Q: What does r2SCAN+D4 give for GaSe2 [P-1]?
A: The static dielectric constant is 9.6.

Q: What does r2SCAN+rVV10 give for Ag3AsSe4 (010) [Pmn2_1]?
A: The surface energy is 0.27 J/m².